Simulation summary

MgAu<sub>2</sub>(SO<sub>4</sub>)<sub>4</sub> [#43] by DFT-r2SCAN → band gap pressure coefficient 13.7 meV/GPa, theoretical dE_g/d ln V -0.54 eV, theoretical volume deformation potential of the minimum direct band gap -0.54 eV, bulk modulus of elasticity 39.5 GPa